DFT results

With r2SCAN+rVV10, we obtain for P2Se3 in P21/c, No. 14 a bulk modulus of 19 GPa.

Calculations on CoPdGe in P-62m with r2SCAN yield a bulk modulus of 160 GPa.

Calculations on SmMo2Fe10 in Immm with r2SCAN yield a bulk modulus of 154 GPa.

Calculations on KNb2Fe4P4 in I4/mmm, No. 139 with r2SCAN yield a bulk modulus of 93 GPa.

Calculations on TiIr3O8 in P2 with PBEsol yield a bulk modulus of 256 GPa.

With r2SCAN, we obtain for CoBeB in Pna21, No. 33 a bulk modulus of 237 GPa.